At the WC level, CuCo in P3m1, trigonal (at the lattice parameters of CoAl) shows a density of states within about 0.2 eV of the Fermi energy of 0.674 states/eV per atom, a mean magnitude of the group velocity on the Fermi surface of 3.982 10⁵ m/s, a spin polarization near EF of -48.52 % and a highest spin magnetic moment among all atomic sites of 1.750 μ_B.

According to DFT (PBE), V2AgLaO6 in P4/mmm, tetragonal (at p = 4 GPa) has a density of states within about 0.2 eV of the Fermi energy of 0.267 states/eV per atom and a highest spin magnetic moment among all atomic sites of 0.740 μ_B.

At the WC level, RhCdGe3 in I4mm, tetragonal shows a density of states within about 0.2 eV of the Fermi energy of 0.358 states/eV per atom.

At the DFT (r2SCAN) level, ZrHfC2 in R-3m, rhombohedral shows a density of states within about 0.2 eV of the Fermi energy of 0.125 states/eV per atom.